With r²SCAN+rVV10 shifted to the HSE06 gap, we obtain for C14H8Li2O4 (space group P21/c) a photon energy at which the direct absorption coefficient reaches 1 μm⁻¹ of 3.70 eV, a calculated absorption onset relative to the band gap of 0.13 eV, a photon energy at which the direct absorption coefficient reaches 10 μm⁻¹ of 3.71 eV, a direct contribution to the absorption coefficient at 589 nm of 0.00 per μm and a theoretical maximum power conversion efficiency of a 0.5 μm thick solar cell from direct absorption of 0.5 %. With r²SCAN shifted to the HSE06 gap, we obtain for CaBi2B4O10 (space group P-1, no. 2) a photon energy at which the direct absorption coefficient reaches 1 μm⁻¹ of 4.91 eV, a calculated absorption onset relative to the band gap of 0.03 eV, a photon energy at which the direct absorption coefficient reaches 10 μm⁻¹ of 5.03 eV, a direct contribution to the absorption coefficient at 589 nm of 0.00 per μm and a theoretical maximum power conversion efficiency of a 0.5 μm thick solar cell from direct absorption of 0.0 %. With r²SCAN+rVV10 shifted to the HSE06 gap, we obtain for C10H6N2O6Re2 (space group P21/m) a photon energy at which the direct absorption coefficient reaches 1 μm⁻¹ of 2.86 eV, a calculated absorption onset relative to the band gap of 0.02 eV, a photon energy at which the direct absorption coefficient reaches 10 μm⁻¹ of 3.15 eV, a direct contribution to the absorption coefficient at 589 nm of 0.00 per μm and a theoretical maximum power conversion efficiency of a 0.5 μm thick solar cell from direct absorption of 5.0 %. Calculations on Rb3NbF8 (space group P63mc) with r²SCAN shifted to the HSE06 gap yield a photon energy at which the direct absorption coefficient reaches 1 μm⁻¹ of 5.37 eV, a calculated absorption onset relative to the band gap of 0.36 eV, a photon energy at which the direct absorption coefficient reaches 10 μm⁻¹ of 7.69 eV, a direct contribution to the absorption coefficient at 589 nm of 0.00 per μm and a theoretical maximum power conversion efficiency of a 0.5 μm thick solar cell from direct absorption of 0.0 %.